{"formula": "monoclinic ordered Mg0.8Zn0.2O", "sg": "C2/m", "xc": "GGA-PBE", "transverse speed of sound in a polycrystal [km/s]": 5.011, "elastic Debye temperature [K]": 774.3}
{"formula": "tetragonal ordered Ga0.75Al0.25As", "sg": "P-4m2", "xc": "GGA-PBEsol", "transverse speed of sound in a polycrystal [km/s]": 2.939, "elastic Debye temperature [K]": 343.1}
{"formula": "MnFePtNi5", "sg": "Imma", "xc": "MACE-MPA-0 (machine-learned potential)", "transverse speed of sound in a polycrystal [km/s]": 3.107, "elastic Debye temperature [K]": 450.8}
{"formula": "Al2PAs", "sg": "R3m", "xc": "revPBE+D3(BJ)", "transverse speed of sound in a polycrystal [km/s]": 3.814, "elastic Debye temperature [K]": 458.7}
{"formula": "Cd4S2TeSe", "sg": "Amm2", "xc": "Stillinger-Weber (force field)", "transverse speed of sound in a polycrystal [km/s]": 2.406, "elastic Debye temperature [K]": 263.2}
{"formula": "orthorhombic AlCoCu", "sg": "Pmmm", "xc": "GGA-PBE", "transverse speed of sound in a polycrystal [km/s]": 3.228, "elastic Debye temperature [K]": 441.5}
{"formula": "monoclinic ordered AlP0.5As0.25Sb0.25", "sg": "Cm", "xc": "r²SCAN", "transverse speed of sound in a polycrystal [km/s]": 3.658, "elastic Debye temperature [K]": 424.4}
{"formula": "SnSi2C3", "sg": "P63mc", "xc": "GGA-PBEsol", "transverse speed of sound in a polycrystal [km/s]": 5.270, "elastic Debye temperature [K]": 754.6}
{"formula": "monoclinic Pt2S8SnZr", "sg": "C2/m", "xc": "GFN1-xTB (tight binding)", "transverse speed of sound in a polycrystal [km/s]": 1.612, "elastic Debye temperature [K]": 198.6}
{"formula": "marcasite-type OsP2", "sg": "Pnnm", "xc": "r²SCAN", "transverse speed of sound in a polycrystal [km/s]": 4.273, "elastic Debye temperature [K]": 571.9}
{"formula": "SnSi5C6", "sg": "P31m", "xc": "GFN1-xTB (tight binding)", "transverse speed of sound in a polycrystal [km/s]": 5.460, "elastic Debye temperature [K]": 797.5}
{"formula": "hexagonal C2VW", "sg": "P-6m2", "xc": "GGA-PBE", "transverse speed of sound in a polycrystal [km/s]": 3.332, "elastic Debye temperature [K]": 493.7}